DFT results

PBEsol run on Y₃NiRh₂Al₃ (space group P6̄2m) finished: net magnetization = 0.00 μB per atom
HSE06 run on LuYO₃ (space group P6₃/mmc) finished: calculated minimum vertical gap between the valence and conduction bands = 4.81 eV